Calculations on GeNbO4 in Cc with r²SCAN yield a density of 5.38 g/cm^3, an energy above the lowest-energy combination of other phases of 52 meV/atom and an energy of cohesion of 5.93 eV per atom.

With r²SCAN, we obtain for Rb3Y(AsO4)2 in P-3m1 a density of 4.28 g/cm^3, an energy above the lowest-energy combination of other phases of 7 meV/atom and an energy of cohesion of 4.70 eV per atom.